Within WC, Ca2Si (space group Fm-3m) (+3% uniaxial strain along [001]) is found to have a cell volume per atom of 30.4 A^3/atom.
Within HSE, BaLaSc2O6 (space group Fm-3m) is found to have a compression modulus of 149 GPa.
Ca2La4CoNi3 (space group Cm, monoclinic) (-2% isotropic strain within the (001) plane) was studied in r²SCAN, where its lattice parameter along the a axis equals 7.962 angstrom, its lattice constant b equals 7.595 angstrom, its lattice constant c equals 8.887 angstrom, its density equals 5.521 g cm⁻³, its mean nearest-neighbor separation equals 2.845 angstrom and its shortest Ca–neighbor distance in the first coordination shell equals 3.399 angstrom.
InAl2P2Sb (space group P3m1) was studied in PET-OMAD-S (machine-learned potential), where its lowest q = 0 optical phonon frequency ν_opt (minus sign if imaginary) equals 58.40 cm-1.
CsNa2H3 (space group Immm, orthorhombic) was studied in GGA-PBEsol, where its compression modulus equals 17 GPa.
Within r²SCAN, ordered Hf0.5Ti1.5MoPt (space group I4mm, tetragonal) is found to have a density of electronic states g(E) within roughly 0.2 eV on either side of the Fermi level of 0.627 states/eV per atom.
Sn3PtS6Se2 (space group P3m1, trigonal) (+2.4% uniaxial deformation along [11-20]) was studied in PET-OMat-S+D3(BJ) (machine-learned potential) (remark: without LO-TO splitting), where its top zone-centre optical mode equals 342 cm-1.
Within GGA-PBEsol, ordered ZnSe0.5Te0.5 (space group Pmm2, orthorhombic) is found to have a cell volume per atom of 25.0 A^3/atom.
Within PET-OMAD-S (machine-learned potential), HfSnTe4 (space group I-4, tetragonal) is found to have a cell volume per atom of 35.8 A^3/atom.
Within r²SCAN, Ba2HFCl2 (space group P-4m2) is found to have a lowest q = 0 optical phonon frequency ν_opt (minus sign if imaginary) of 81.51 cm-1, an average high-frequency dielectric constant of 3.106, a zero-frequency electronic refractive index (directional average) of 1.762 and a birefringence Δn (ne − no) of -0.005.
Within LDA, Sc2HfN3 (space group I4/mmm, tetragonal) is found to have a density of electronic states g(E) within roughly 0.2 eV on either side of the Fermi level of 0.178 states/eV per atom.
Within r²SCAN, Cd3HgZn2TeSe5 (space group Cm, monoclinic) is found to have a directional harmonic mean hole mass ⟨1/mh*⟩⁻¹ of 0.197 m_e, a highest Γ-point phonon frequency of the simulation cell of 207.6 cm-1 and a Cd3HgZn2Te6–Cd3HgZn2Se6 mixing energy (Cm endmembers as reference) of 7.771 meV per atom.
Zr3PdAl3Si2 (space group P-62m, hexagonal) was studied in HSE (remark: without LO-TO splitting), where its top zone-centre optical mode equals 357 cm-1.
ordered In0.25Ga0.75P0.25Sb0.5As0.25 (space group Pmm2, orthorhombic) (-3% uniaxial deformation along [001]) was studied in HSE, where its lattice parameter along the a axis equals 4.266 angstrom, its lattice constant b equals 8.488 angstrom, its lattice constant c equals 5.795 angstrom, its density equals 5.329 g cm⁻³, its mean nearest-neighbor separation equals 2.507 angstrom and its shortest P–neighbor distance in the first coordination shell equals 2.424 angstrom.
Within HSE, NaZnSH (space group R-3m, rhombohedral) is found to have a calculated minimum direct band gap of 3.924 eV.
Within M08-HX, Ag3AuTeSe (space group R3, rhombohedral) (-0.8% isotropic strain within the (0001) plane) is found to have a calculated minimum direct band gap of 4.070 eV.
KSr2O6I (space group R-3, rhombohedral) (-1.5% isotropic strain within the (11-20) plane) was studied in r²SCAN, where its cell volume per atom equals 15.1 A^3/atom.
ordered In0.2Al0.8Sb0.8As0.2 (space group Cm, monoclinic) was studied in r²SCAN-L, where its directional harmonic mean hole mass ⟨1/mh*⟩⁻¹ equals 0.201 m_e.
CoPt8 (space group I4/mmm) (+0.75% biaxial strain in the (001) plane) was studied in SevenNet-0 (machine-learned potential), where its lowest q = 0 optical phonon frequency ν_opt (minus sign if imaginary) equals 43.72 cm-1.
Within HSE, Be4CdTe5 (space group I-4m2, tetragonal) (-1.6% uniaxial deformation along [001]) is found to have a cell volume per atom of 24.5 A^3/atom.
Within rSCAN, Rh2Ge (space group P-62m, hexagonal) is found to have a density of electronic states g(E) within roughly 0.2 eV on either side of the Fermi level of 0.817 states/eV per atom.
AgCuGa2Se4 (space group I-42m) was studied in GGA-PBEsol (remark: without LO-TO splitting), where its top zone-centre optical mode equals 254 cm-1.
PdAgO2 (space group Pmmm, orthorhombic) was studied in GGA-PBEsol, where its lowest q = 0 optical phonon frequency ν_opt (minus sign if imaginary) equals 115.5 cm-1.
Mg2AuAg (space group P4/mmm) was studied in PET-OMAD-S (machine-learned potential), where its Debye temperature derived from elastic moduli equals 244.2 K.